TiBi₁₂O₂₀ [I23], gap: HSE06, wavelength: 589, thickness: 500; r2SCAN with spin-orbit coupling, by independent particles and with the shift to HSE06's gap, at 589 nm; refractive index at 589 nm, if that lies below the direct gap with spin-orbit coupling: 2.50; birefringence at 589 nm, if that lies below the direct gap with spin-orbit coupling: 0.000